DFT results

r2SCAN gives Ta2MoCr (space group P4/mmm) a reflectance at 450 nm of 53 %, a reflectance at 550 nm of 52 %, a reflectance at 633 nm of 52 % and a reflectance at 650 nm of 53 %.

r2SCAN gives Mo2PtC (space group P-3m1) a reflectance at 450 nm of 49 %, a reflectance at 550 nm of 56 %, a reflectance at 633 nm of 66 % and a reflectance at 650 nm of 67 %.

r2SCAN predicts that VCrRh2 (space group P4/mmm) has a reflectance at 450 nm of 67 %, a reflectance at 550 nm of 68 %, a reflectance at 633 nm of 69 % and a reflectance at 650 nm of 69 %.

r2SCAN predicts that Pt3CuAl (space group Cmcm) has a reflectance at 450 nm of 52 %, a reflectance at 550 nm of 57 %, a reflectance at 633 nm of 62 % and a reflectance at 650 nm of 63 %.

r2SCAN gives BaRh2Ga (space group R-3m) a reflectance at 450 nm of 42 %, a reflectance at 550 nm of 44 %, a reflectance at 633 nm of 47 % and a reflectance at 650 nm of 49 %.

r2SCAN gives LuCu6O8Br (space group Fm-3m) a reflectance at 450 nm of 28 %, a reflectance at 550 nm of 26 %, a reflectance at 633 nm of 30 % and a reflectance at 650 nm of 30 %.

r2SCAN gives Ba2Pd6Sb (space group C2/m) a reflectance at 450 nm of 42 %, a reflectance at 550 nm of 46 %, a reflectance at 633 nm of 47 % and a reflectance at 650 nm of 47 %.

r2SCAN gives Sr2MgAg3As4 (space group P-4m2) a reflectance at 450 nm of 37 %, a reflectance at 550 nm of 36 %, a reflectance at 633 nm of 30 % and a reflectance at 650 nm of 28 %.

r2SCAN predicts that Ag4As (space group I4/m) has a reflectance at 450 nm of 58 %, a reflectance at 550 nm of 59 %, a reflectance at 633 nm of 60 % and a reflectance at 650 nm of 60 %.

r2SCAN gives Y2ZrP3 (space group I4/mmm) a reflectance at 450 nm of 37 %, a reflectance at 550 nm of 35 %, a reflectance at 633 nm of 32 % and a reflectance at 650 nm of 32 %.

r²SCAN+rVV10 gives La4C2S (space group R-3m) a reflectance at 450 nm of 32 %, a reflectance at 550 nm of 44 %, a reflectance at 633 nm of 40 % and a reflectance at 650 nm of 39 %.

r2SCAN predicts that C15 HfNi2 (space group Fd-3m) has a reflectance at 450 nm of 53 %, a reflectance at 550 nm of 65 %, a reflectance at 633 nm of 70 % and a reflectance at 650 nm of 71 %.